First-principles data

Task: estimate the LDA result for In3GaSe4 (space group P3m1, trigonal) (-2.4% uniaxial strain along [11-20], other dimensions held).
Answer: hole conductivity effective mass (directional harmonic mean) 0.132 m0

Task: estimate the PET-OMat-S (machine-learned potential) result for Mg2Sc2Li (space group I4/mmm, tetragonal) (remark: without LO-TO splitting).
Answer: top zone-centre optical mode 383 cm-1

Task: estimate the HSE12s result for Ba2SrCu3As3 (space group R32) (R32 order with 58% unlike pairs) (remark: doubtful).
Answer: theoretical electronic band gap 0.4 eV

Task: estimate the PET-OMat-S (machine-learned potential) result for Y3Au2Cd3 (space group P-62m, hexagonal).
Answer: V/N 24 A^3/atom

Task: estimate the PBEsol result for MgCd6ZnS8 (space group P-42m, tetragonal) (at 4 GPa).
Answer: theoretical minimum direct band gap 1.522 eV

Q: What does HSE06 give for U3Si (space group I4/mcm) (+2.4% biaxial strain in the (100) plane, other dimensions held) (remark: doubtful: the average over energy may be far from the value at the Fermi level itself, and can even change the other way)?
A: The DOS within ~0.2 eV of E_F is 1.030 states/eV per atom.

Task: estimate the HSE06 result for BaPtZn3 (space group Pm-3m).
Answer: DOS within ~0.2 eV of E_F 0.309 states/eV per atom, modulus of rigidity (Hill average) 26.07 GPa, Young's modulus E in the Hill approximation 69.10 GPa, stiffness matrix element C11 179.8 GPa, stiffness matrix element C12 8.93 GPa and stiffness matrix element C44 8.30 GPa

Q: What does HSE06 give for ScMnPb (space group Pnma)?
A: The total magnetic moment per atom is 0.0 μB per atom.

Q: What does r2SCAN+rVV10 give for Pb3O4 (space group P21/c) (on the lattice of Sn3O4)?
A: The bulk modulus B_0 is 66 GPa.

Task: estimate the evGW0@r2SCAN result for Ba3SnO5 (space group P-43m, cubic) (on the lattice of Ba3GeO5).
Answer: theoretical minimum direct band gap 2.954 eV

Q: What does r2SCAN give for In2GaAlSb4 (space group Amm2, orthorhombic) (+1% biaxial strain in the (001) plane)?
A: The unit cell dimension a is 4.541 Å, the unit cell dimension b is 9.073 Å, the lattice constant c is 12.58 Å, the density is 5.212 g/cm^3, the average nearest-neighbor distance is 2.729 Å and the shortest Sb nearest-neighbour distance is 2.694 Å.

Q: What does r2SCAN give for BaCuGa3 (space group I4mm, tetragonal) (+1.6% biaxial strain in the (001) plane)?
A: The DOS within ~0.2 eV of E_F is 0.408 states/eV per atom, the strain energy is 2.786 meV/atom and the mean in-plane normal stress in the tension-positive convention is 1.260 GPa.